{"compound": "Al4(P2S6)3", "space_group": "C2", "system": "O on S's site, site 4c at 0.08 0.02 0.76, in the growth that favours it most", "method": "r2SCAN+rVV10 with HSE06 band edges", "remark": "further charges may be stable", "formation energy with Fermi level at valence band top (charge 0) [eV]": 0.68}
{"compound": "GaₓFe₁₋ₓAs (x = 0.625)", "space_group": "F4̄3m", "system": "disordered solid solution", "method": "r2SCAN", "mean nearest neighbour distances (Ga–As) [Å]": 2.45, "mean nearest neighbour distances (Fe–As) [Å]": 2.42}
{"compound": "tin(II) oxysulfate", "space_group": "P4̄2₁c", "system": "Cl-for-O substitution, Wyckoff position 8e at (0.15, 0.32, 0.44)", "method": "HSE06", "transition level above valence band (+1/-1) [eV]": 1.79, "transition level below conduction band (+1/-1) [eV]": 2.81}
{"compound": "wurtzite gallium(III) nitride", "system": "Al–Sc complex (Al_Ga–Sc_Ga)", "method": "r2SCAN", "lowest energy found relative to the nearest pair (charge 0, 4.5 Å apart) [eV]": 0.03}